Computed values

| formula | space group | case | functional | remark | result |
|---|---|---|---|---|---|
| bare Al(111) surface | - | ordered monolayer of the carboxylic acid C13H23F3O2 (R-COOH → RCOO* + ½ H2, R = 12,12,12-trifluorododecyl), surface density 4.15 molecules per nm², 2 in each cell | rev-vdW-DF2 | this kind of calculation missed its lab check; such changes were mostly too negative; a thicker slab binds a little more weakly | work function change upon coating -0.27 eV |
| H–Si(100)(2×1) with one Si–H bond per dimer atom | - | band of the C-H stretch of CH2 bonded to C and N (the 3rd highest in wavenumber of 4 such; one mode per cell) at the reacting site after the step Si-H* + Hf(NEt2)4 → Si-Hf(NEt2)3* + HNEt2, 1.2 nm² per periodic cell | PBEsol | the product may have lower forms | mean internuclear distance r of the bonds taking part in the stretch 1.128 Å |
| diamond(100)-(2×1), with one H on each dimer atom | - | recoil ejection of H from the surface, outward normal impulse on an outermost hydrogen atom bound to 1 surface carbon atom, recoil energy 4.908 eV, one trajectory in a 1.01 nm² simulation cell at 0 K | r²SCAN molecular dynamics | - | m(H) within the atomic spheres at t = 1.88 fs 0.00 μB; m(H) within the atomic spheres at t = 4.46 fs 0.00 μB; m(H) within the atomic spheres at t = 8.46 fs 0.32 μB; m(H) within the atomic spheres at t = 14.17 fs 0.35 μB |
| Mg at the Σ11 (113)[1-10] symmetric tilt grain boundary in fcc Rh | - | substituting for Rh, 1.19 solute atoms per nm² | LAK + Landauer transport | the same calculation in r2SCAN missed its lab check on pure metals' clean boundaries; may not be converged | added area-specific resistance vs. the undoped boundary 0.066 fΩ m²; specific resistance (resistance × area) 0.252 fΩ m²; mean reflection coefficient for electrons 37.5 %; Landauer–Büttiker conductance per unit area 1.485 ×10¹⁵ S/m² |
| HfZrO4 | Pc, no. 7 | O vacancy paired with substitutional Y on the Zr site, O position, neighbour shell 1 Hf + 2 Zr averaging 2.11 Å, spin moment 1 μB at q = +2, 0 μB at q = +1 | HISS | the host also self-traps holes; from an extrapolated curve; such barriers missed their lab check, and real ones can be far lower | classical h⁺ capture barrier (CCD curve crossing, q_initial = +1) 0.05 eV; Marcus hole-capture barrier, q = +1 0.05 eV |
| a shorted capacitor of tetragonal (P4mm) PbTiO3 (001) between RuO2-ended SrRuO3(001) electrodes | - | 17 cation planes thick, ending in PbO, cubic perovskite SrRuO3 strained to fit the film, abrupt single-domain model, with Ca in place of all the outermost cations at its top interface, polarized away from the top interface, planes counted from the interface that the polarization points away from | r²SCAN+rVV10 | not checked against measurements | DOS at the Fermi level in cation layer 13 4.8e-05 per eV per cation; DOS at the Fermi level in cation layer 14 0.0013 per eV per cation; DOS at the Fermi level in cation layer 15 0.0028 per eV per cation; DOS at the Fermi level in cation layer 16 0.022 per eV per cation; DOS at the Fermi level in cation layer 17 0.10 per eV per cation |
| monoclinic (P21/c) ZrO2 with La on 6.25% of the cation sites and Cl on 3.12% of the anion sites | - | stress-free, one quasi-random Zr30La2O62Cl2 cell | r2SCAN | not checked against measurements | energy above the polar orthorhombic phase (Pca2_1) -44.0 meV per formula unit |
| TiSi2 | Fddd, no. 70 | freestanding 1.24-nm-thick (111)-oriented thin film, shortest axis a, longest axis c, slab of 20 atomic planes terminated by Si on both sides, cut 0.28 Å above the next Si plane, top face carrying an ordered F layer at 4.4 atoms nm⁻², at 300 K with current in the [1-10] direction | r2SCAN | not checked against measurements | ballistic conductance per width G/W at -0.2 eV relative to the Fermi level 6.87 G₀/nm; ballistic conductance per width G/W at -0.1 eV relative to the Fermi level 6.93 G₀/nm; ballistic conductance per width G/W at +0.1 eV relative to the Fermi level 6.31 G₀/nm; ballistic conductance per width G/W at +0.2 eV relative to the Fermi level 5.83 G₀/nm |
| ZrC | Fm-3m, no. 225 | vacancy-mediated Fe diffusion, replacing zirconium, with a zirconium-site vacancy as its partner | RPBE on r²SCAN geometries | not checked against measurements; a lower path may be missing; activation energies built on it missed their lab check | activation energy for migration in three dimensions 4.09 eV; highest saddle-point energy for solute jumps, relative to the most stable solute–vacancy pair 4.09 eV |
| amorphous multicomponent oxide with In, Ga and Zn cations in a mole ratio of 2:1:1 | - | O atom (bonded to 2 In, 1 Ga and 1 Zn; 3.03 Å from the defect) at an O vacancy holding one H (charge -1; as H on metal; the missing O was bonded to 1 In, 1 Ga and 1 Zn; nearest metals Ga at 1.5 Å, In at 1.8 Å, Zn at 2.1 Å, In at 3.6 Å and In at 3.6 Å) | LAK on r²SCAN geometries | such values missed their lab check; a learned potential made the glass; it may ionize in a larger cell; metals trap two of the electrons, and in HSE06 such forms are almost never as stable as charge +1 | ¹⁷O quadrupole coupling constant (C_Q) -0.51 MHz |
| bare InP(110) surface | - | neutral Si atom on In's site, in-plane supercell area 1.47 nm² | r²SCAN+rVV10 | this method missed its lab check; may include the trapping of the dopant's carrier | segregation energy from the sixth atomic layer to the top atomic layer, negative if favourable -0.83 eV; segregation energy from the sixth atomic layer to the second atomic layer, negative if favourable -0.70 eV; 6th-to-3rd-layer segregation energy, negative when segregation is favoured -0.46 eV; layer-6-to-layer-4 segregation energy, negative values favour segregation -0.19 eV |
| amorphous multicomponent oxide with In, Ga and Zn cations in a mole ratio of 2:1:3 | - | Ga atom (bonded to 4 O at 1.83 to 1.91 Å), pristine, quenched model 3 | r2SCAN | such values missed their lab check; a learned potential made the glass | gallium-71 quadrupolar coupling C_Q 11.5 MHz; asymmetry parameter of the nuclear quadrupole interaction 0.21 |
| amorphous multicomponent oxide with In, Ga and Zn cations in a mole ratio of 1:4:1 | - | Ga atom (bonded to 5 O at 1.81 to 2.04 Å), pristine, quenched model 8 | r2SCAN | such values missed their lab check; a learned potential made the glass | gallium-71 quadrupolar coupling C_Q 22.1 MHz; asymmetry parameter of the nuclear quadrupole interaction 0.25 |
| rutile GeO2 | - | substitutional Cu on the Ge site, Q = 0, S = 3/2, point group ~Cs | DD-PBE0 on HSE06 geometries | - | integrated spin density summed over all Cu sites 1.13 electrons; integrated spin density summed over all Ge sites -0.01 electrons; integrated spin density summed over all O sites 1.89 electrons |
| InAlP2 | P-4m2 | Gd on Al's site | HSE06 | - | sole stable charge state 0.00 e |
| zincblende GaP | F-43m, no. 216 | substitutional S on the P site paired with substitutional S on the P site, charge +1, spin 1/2, about C2v symmetry, nucleus: P with 4 Ga at 2.32 to 2.36 Å, 6.0 Å from the atom with the most spin, mean of 2 alike | PBEsol on HSE06 geometries | this charge is never the stable one; the isotropic part lacks core polarization; in a test radical the isotropic part was over 25% off the all-electron value | isotropic ³¹P hyperfine coupling constant 65.5 MHz; b(³¹P) (A∥ = a + 2b) 2.57 MHz |